Calculated properties

- CoCu3Al6 [P3m1]: DFT-r2SCAN D(E) averaged from about 0.2 eV below to about 0.2 eV above E_F 0.175 states/eV per atom
- intermetallic MoCo2, (001) slab, t_film ≈ 8 Å, surface ∥ parent {0001}_hex: HISS D(E) averaged from about 0.2 eV below to about 0.2 eV above E_F 0.424 states/eV per atom, spin polarization ratio near the Fermi energy -4.22 %, largest single-site spin moment (m_max) 1.913 Bohr magnetons
- (010)-oriented intermetallic Ti4TaRu surface [C2/m], 6.7 Å thin film: r2SCAN+D3(BJ)+SOC D(E) averaged from about 0.2 eV below to about 0.2 eV above E_F 1.313 states/eV per atom
- (010)-oriented intermetallic Ti2NbMo3 surface [Amm2], 4.4 Å thin film: DFT-HSE06 (remark: doubtful) D(E) averaged from about 0.2 eV below to about 0.2 eV above E_F 0.953 states/eV per atom
- V9Ir [C2/m]: BEEF-vdW D(E) averaged from about 0.2 eV below to about 0.2 eV above E_F 1.196 states/eV per atom
- (001)-oriented intermetallic Pt2Cu13 surface [P-1], 10.9 Å thin film: DFT-r2SCAN D(E) averaged from about 0.2 eV below to about 0.2 eV above E_F 0.320 states/eV per atom
- (11-20)-oriented intermetallic Pt3Ag surface [R-3m], 8.3 Å thin film: DFT-r2SCAN D(E) averaged from about 0.2 eV below to about 0.2 eV above E_F 1.351 states/eV per atom
- (100)-oriented intermetallic Zn2InAl2 surface [I4/mmm], 4.0 Å thin film: DFT-PBEsol (remark: doubtful) D(E) averaged from about 0.2 eV below to about 0.2 eV above E_F 0.670 states/eV per atom
- (11-20)-oriented Sn2AsTe surface [R3m], 6.1 Å thin film: DFT-PBEsol D(E) averaged from about 0.2 eV below to about 0.2 eV above E_F 0.353 states/eV per atom
- Sc2AsSe, (11-20) slab, ~10 Å thick ({110} of the parent cubic lattice), outermost Sc replaced by Bi: DFT-PBEsol D(E) averaged from about 0.2 eV below to about 0.2 eV above E_F 0.310 states/eV per atom
- (11-20)-oriented intermetallic CaCuZnAl surface [R3m], 4.2 Å thin film: DFT-HSE06 D(E) averaged from about 0.2 eV below to about 0.2 eV above E_F 0.425 states/eV per atom
- MgPd3P [P21/m], (010) surface, 5.9 Å film: DFT-r2SCAN D(E) averaged from about 0.2 eV below to about 0.2 eV above E_F 0.413 states/eV per atom
- Nb5Bi [Cmmm], (100) surface, 6.9 Å film: r2SCAN+SOC (remark: doubtful) D(E) averaged from about 0.2 eV below to about 0.2 eV above E_F 0.891 states/eV per atom
- (100)-oriented intermetallic BaMg2AgGa surface [I4mm], 7.0 Å thin film: optB88-vdW (remark: doubtful) D(E) averaged from about 0.2 eV below to about 0.2 eV above E_F 0.838 states/eV per atom
- (001)-oriented Pd2AsTe surface [P2_1/c], 8.6 Å thin film: DFT-r2SCAN D(E) averaged from about 0.2 eV below to about 0.2 eV above E_F 0.420 states/eV per atom
- V3Fe2 [P4/mmm]: DFT-r2SCAN (remark: doubtful) D(E) averaged from about 0.2 eV below to about 0.2 eV above E_F 0.876 states/eV per atom, spin polarization ratio near the Fermi energy 34.07 %, largest single-site spin moment (m_max) 1.890 Bohr magnetons